Computed values

At the LAK on r2SCAN geometries level, P63mc 4H-SiC with 6.25% In occupancy of the C sublattice (3.0×10²¹ cm⁻³) (periodically repeated neutral dopants, h site coordinated by 4 Si, r2SCAN lattice constants of the pristine host, site symmetry 3m, no SOC) (remark: not checked against measurements; another form is close in energy, and other methods may prefer it) shows a theoretical mean energy of the third-lowest majority-spin impurity band in the gap (above the valence band edge) of 2.62 eV, a theoretical bottom of the third-lowest majority-spin impurity band in the gap (above the valence band edge) of 2.14 eV, a theoretical top of the third-lowest majority-spin impurity band in the gap (above the valence band edge) of 3.39 eV, a filling of the third-lowest majority-spin impurity band in the gap of 60 %, a share on In of the third-lowest majority-spin impurity band in the gap of 31 % and a share on In's neighbors of the third-lowest majority-spin impurity band in the gap of 27 %.
At the r2SCAN level, 4H-SiC (P63mc) with In on 2.78% of the C sites (1.3×10²¹ cm⁻³) (periodic array of neutral dopants, site beside 4 Si (hexagonal), at the undoped r2SCAN lattice, site symmetry 3m, no spin-orbit coupling) (remark: not checked against measurements; another form is close in energy, and other methods may prefer it) shows a theoretical mean energy of the third-lowest majority-spin impurity band in the gap (above the valence band edge) of 1.78 eV, a theoretical bottom of the third-lowest majority-spin impurity band in the gap (above the valence band edge) of 1.41 eV, a theoretical top of the third-lowest majority-spin impurity band in the gap (above the valence band edge) of 2.06 eV, a filling of the third-lowest majority-spin impurity band in the gap of 86 %, a share on In of the third-lowest majority-spin impurity band in the gap of 31 % and a share on In's neighbors of the third-lowest majority-spin impurity band in the gap of 25 %.